Simulation summary

We ran DFT-r2SCAN on Cs4K2SbP [P-6m2] (+2% uniaxial strain along [0001], other dimensions held) and found that its conduction-band effective mass is 0.20 m_e. When LaIr2In2 [I4/mmm] is calculated with SOGGA, the average volume per atom is 21.4 A^3/atom. When trigonal InGaSb2 [P3m1, trigonal] is calculated with vdW-DF2, the isotropic shear modulus μ (Hill approximation) is 17.56 GPa, the E_VRH is 44.03 GPa, the C11 is 54.51 GPa, the C12 is 20.29 GPa, the C13 is 12.94 GPa and the C33 is 67.14 GPa. When cubic Ta3Fe [Pm-3n, cubic] is calculated with AM05, the density of electronic states g(E) within roughly 0.2 eV on either side of the Fermi level is 0.730 states/eV per atom. We ran HSE12 on tetragonal TaAlN [P4/nmm, tetragonal] and found that its calculated bandgap energy is 0.00 eV. We ran DFT (LDA) on tetragonal CClN [I4mm, tetragonal] and found that its conduction-band effective mass is 1.19 m_e. We ran DFT-r2SCAN on rhombohedral SrSnZr2O6 [R3, rhombohedral] (pressurized to 4 GPa) and found that its average volume per atom is 14.1 A^3/atom. When orthorhombic TiMoRuIr5 [Pmm2, orthorhombic] is calculated with DFT-HSE06, the calculated bandgap energy is 0.00 eV. We ran LMBJ on MgCdZn4O6 [P3] and found that its conduction-band effective mass is 0.37 m_e. When Au4Ag2Sn3 [C2/m] is calculated with HSEsol+SOC, the calculated bandgap energy is 0.00 eV. When monoclinic HfTa2Pt2S10 [C2/m, monoclinic] is calculated with rev-vdW-DF2, the density of electronic states g(E) within roughly 0.4 eV on either side of the Fermi level is 0.288 states/eV per atom. When rhombohedral SrBi2SnO6 [R3, rhombohedral] (biaxial ε∥ = -2.4%, (10-10) plane) is calculated with EV93 (remark: doubtful), the hole effective mass mh* harmonically averaged over directions is 2.232 m_e. We ran DFT-r2SCAN on trigonal AuPd2AgSn2 [P3m1, trigonal] and found that its average volume per atom is 18.0 A^3/atom. We ran DFT-r2SCAN on rock-salt gallium monoarsenide [Fm-3m, cubic] and found that its density of electronic states g(E) within roughly 0.2 eV on either side of the Fermi level is 0.530 states/eV per atom and its average electron speed at the Fermi level is 9.232 10⁵ m/s. When tetragonal Ta16Cu2Au2AlGa3 [I422, tetragonal] (pressurized to 3 GPa) is calculated with DFT-r2SCAN, the density of electronic states g(E) within roughly 0.4 eV on either side of the Fermi level is 0.602 states/eV per atom. We ran DFT (LDA) on monoclinic Cs2CaZn2S4 [C2/m, monoclinic] and found that its calculated min. direct gap is 2.217 eV. We ran DFT-PBEsol on monoclinic RhPd2Pt2 [C2/m, monoclinic] (in the RhNi2Pt2 lattice) and found that its density of electronic states g(E) within roughly 0.2 eV on either side of the Fermi level is 1.552 states/eV per atom. When orthorhombic BaScCuSe3 [Cmcm, orthorhombic] (uniaxial strain ε = +1.5% along [100]) is calculated with SevenNet-l3i5 (machine-learned potential), the total energy per atom referenced to zero strain is 1.266 meV atom⁻¹ and the stress along the uniaxial loading direction (positive for tension) is 1.097 GPa. We ran DFT-HSE06 on orthorhombic Ca4TiRuO8 [Cmmm, orthorhombic] and found that its maximum local spin moment is 1.501 μB. When tetragonal Ta2Ag9Ni [I4/mmm, tetragonal] (I4/mmm configuration, 67% heteroatomic pairs) is calculated with DFT-r2SCAN, the mass density is 11.25 g/cm^3, the mean nearest-neighbor separation is 2.848 Å, the cell parameter a is 5.865 Å and the lattice parameter c is 23.88 Å. We ran DFT-r2SCAN on TaSn2 [P6422] and found that its calculated bandgap energy is 0.00 eV. When tetragonal In2Ga2PSb3 [P4mm, tetragonal] is calculated with DFT-PBEsol (remark: doubtful: the cells may differ in a second way, such as a distortion that only some of them made, so their differences needn't come from the stated change), the density of electronic states g(E) within roughly 0.2 eV on either side of the Fermi level is 0.525 states/eV per atom. We ran BEEF-vdW on rhombohedral Cd2Hg3S5 [R3m, rhombohedral] and found that its ΔEf is -0.31 eV atom⁻¹. We ran PET-OMAD-S+D3(BJ) (machine-learned potential) on rhombohedral In3GaAl3As7 [R3m, rhombohedral] and found that its average volume per atom is 24.3 A^3/atom.